compound  symmetry  system  functional  intragrain lattice thermal conductivity along a for a grain size of 100 nm [W m-1 K-1]  intragranular κ_lat along the b axis (grain size 100 nm) [W m-1 K-1]  c-axis κ_ph within one 100 nm crystallite [W m-1 K-1]
Zn₂GeAs₄  Pnma  at 300 K  r2SCAN  2.1  3.0  2.6
wurtz-stannite AgCd₂GaSe₄  Pmn2₁  at 300 K  r2SCAN+rVV10  0.82  0.75  0.82
Ag₂CdSiSe₂S₂  C2  at 300 K  r2SCAN  0.35  0.40  0.43
Na₄P₂S₆  C2/m  at 300 K  r2SCAN  1.0  1.3  1.2
Cu₂CdSiTe₂S₂  Fmm2  at 300 K  r2SCAN  1.6  1.4  1.0
Ba₃ZrSn₂O₉  P3̄m1  at 300 K  r2SCAN  5.2  5.2  5.1
Ca5In2Sb6  Pbam  at 600 K  r2SCAN+rVV10  0.53  0.58  0.89
Ba₆SnNb₄O₁₈  R3̄m  at 300 K  r2SCAN  2.6  2.6  1.6
GdPS  Pnma  at 300 K  r2SCAN  4.6  6.0  1.9
Lu₃AlO₆  Cmc2₁  at 300 K  r2SCAN  3.2  2.8  4.3
AlSiCN  P3m1  at 600 K  r2SCAN  59  59  38
pyroxene CaZnGe₂O₆  -  at 300 K  r2SCAN  2.8  2.4  4.2
VO₂  C2/m  at 300 K  r2SCAN+U  8.2  15  15
Pd2ZrO6  P-31m  at 600 K  r2SCAN  8.3  8.3  5.9
SrCa2V2O8  R-3  at 300 K  r2SCAN  1.4  1.4  1.9
GeTeSe  P2₁/m  at 300 K  r2SCAN+rVV10  0.56  2.4  0.68
BaV₂O₂F₈  P1̄  at 600 K  r2SCAN+rVV10  0.89  1.0  0.91
Ba₃NiSn₂O₉  P3̄m1  at 600 K  r2SCAN+U  1.8  1.8  1.6
CsRbVS₃  C2/m  at 300 K  r2SCAN+rVV10  0.62  0.80  0.59
BaRhAsO₆  P312  at 600 K  r2SCAN  3.6  3.6  1.5
Ca3Fe2N4  Imm2  at 300 K  r2SCAN  2.3  3.8  1.8
Ca₂Ga₂O₂Se₃  P3̄m1  at 600 K  r2SCAN+rVV10  3.9  3.9  0.41
YCu₂O₄  C2/c  at 300 K  r2SCAN  10  11  10
Ba₂ZnSbN  P2₁/m  at 300 K  r2SCAN+rVV10  1.4  2.4  1.1
Ba₂AlRuO₆  R3̄m  at 600 K  r2SCAN  2.2  2.2  2.8
MnTi₂SbO₈  Cmmm  at 300 K  r2SCAN+U  7.7  6.2  9.4
As₂Te₂S  P1̄  at 300 K  r2SCAN+rVV10  0.79  0.90  0.56
BaVO₂(AsO₄)  P2₁/c  at 300 K  r2SCAN  0.95  1.5  1.6
wurtz-kesterite Cu₂ZnSiS₄  -  at 300 K  r2SCAN  2.7  2.1  2.5
24R-SiC  -  at 600 K  r2SCAN  68  68  47
SrCo₄O₈  C2/m  at 300 K  r2SCAN+U  22  26  7.1
Co₅RhO₈  R3̄m  at 300 K  r2SCAN+U  21  21  25